reaction Ru(chd)* + O* → Ru* + cyclo[CH(O)CH2CH2CHCHCH]* on Ru(10-15), chd: 1,3-cyclohexadiene / rev-vdW-DF2 (remark: this method missed its lab check; the barrier may be too low, as DFT didn't follow the whole path; the barrier may be far too high, as the path may not begin at the reactant's lowest pose; only an estimate, as no saddle converged) / activation energy E$_a$ (reference: reactants adsorbed separately) 1.80 eV
reaction CH$_2$* + O* → CH* + OH* on the Ir(211) surface / rev-vdW-DF2 (remark: this method missed its lab check) / activation energy E$_a$ (reference: reactants adsorbed separately) 1.61 eV
MoF$_5$* + BH$_2$* → MoF$_4$* + BH$_2$F* on Mo(110) / optB88-vdW//rev-vdW-DF2 (remark: the same calculation in rev-vdW-DF2 missed its lab check; the saddle is only one stage's, and another may be higher; DFT didn't follow the whole path) / activation energy E$_a$ (reference: reactants adsorbed separately) 0.78 eV
reaction W(CO)$_6$* + O* → W(CO)$_5$* + CO$_2$* on the W(110) surface / rev-vdW-DF2 (remark: this method missed its lab check; a lower minimum lies just before the saddle; DFT didn't follow the whole path) / activation energy E$_a$ (reference: reactants adsorbed separately) 0.05 eV